Calculated properties

HNiOCl (R3m), (010) facet, film 9.7 angstroms in thickness; HSE06 (remark: doubtful: the result may have an error that comes from the set-up or the analysis); largest spin moment on one atom 1.710 μB
ordered Ta0.5Nb0.5C (P-6m2), nitrogen-for-carbon substitution (N_C) (next to 3 Nb and 2 Ta), on 1 of 16 sublattice sites; PBEsol (remark: doubtful); density of states within about 0.4 eV of the Fermi level 0.395 states/eV per atom
CaB2GeO6 (R-3); HSE06; lattice constant a 4.703 Å; lattice constant c 15.71 Å
Ta5Ga3, (100) film, about 10 Å thick; MGGAC; density of states within about 0.2 eV of the Fermi level 0.695 states/eV per atom
Zr2Ta3Si4 (P21/c), neutral missing tantalum atom (v_Ta) (14-fold site), pure-element reservoirs, 36-atom supercell; rev-vdW-DF2 (remark: doubtful: it includes the strain energy of another functional's geometry); formation energy 3.09 eV
Pd6CdGa (P-6m2); HSE06; calculated band gap 0.00 eV
AsP3 (R3), silicon-for-arsenic substitution (Si_As), on 1 of 18 sublattice sites; HSE06 (remark: doubtful: it includes the strain energy of another functional's geometry); substitution energy 0.98 eV
La6Al2O (Fm-3m); OFR2; density of states within about 0.4 eV of the Fermi level 1.081 states/eV per atom